With PBE, we obtain for TiAs (space group P63/mmc) (-1% biaxial strain in the (0001) plane) a cell volume per atom of 17.3 A^3/atom.